Computed values

Ba$_2$Au$_4$GaGe$_3$ (space group P$\bar{4}$m2), neutral H interstitial defect (H$_\text{i}$), 30-atom cell
functional: HSE12s
remark: doubtful: the average over energy may be far from the value at the Fermi level itself, and can even change the other way
density of states within about 0.4 eV of the Fermi level: 0.380 states/eV per atom

ditantalum silicide (Ta$_2$Si) (space group I4/mcm)
functional: DFT (LDA)
density of states within about 0.4 eV of the Fermi level: 0.603 states/eV per atom

antiperovskite Cu4N (space group Pm-3m)
functional: optB86b-vdW
density of states within about 0.4 eV of the Fermi level: 0.345 states/eV per atom

PdTa2S4TeSe (space group Cm)
functional: rev-vdW-DF2
density of states within about 0.4 eV of the Fermi level: 0.172 states/eV per atom
energy of mixing from PdTa2S4Se2 and PdTa2S4Te2 in the C2/m structure: 0.407 meV/atom

Y$_3$GaSi$_3$ (space group Imm2), neutral missing Si atom (v$_\text{Si}$) (9-fold site), 35-atom cell
functional: DFT (r2SCAN)
density of states within about 0.4 eV of the Fermi level: 0.499 states/eV per atom

V$_5$Ru (space group Cmmm)
functional: AM05
density of states within about 0.4 eV of the Fermi level: 1.049 states/eV per atom

Mg$_6$VCrO$_8$ (space group P4/mmm), neutral missing O atom (Va$_\text{O}$) (next to 2 Cr and 4 Mg), 32-atom cell
functional: r2SCAN-L
density of states within about 0.4 eV of the Fermi level: 0.059 states/eV per atom
spin polarisation near the Fermi level: 75.12 %
net spin moment of the cell: 2 μB
largest spin moment on one atom: 3.649 μB

Sc$_3$Ni$_4$Ge$_4$ (space group Immm), As-on-Ge substitution (As$_\text{Ge}$) (9-fold site), 1 in 12
functional: DFT (r2SCAN)
density of states within about 0.4 eV of the Fermi level: 0.493 states/eV per atom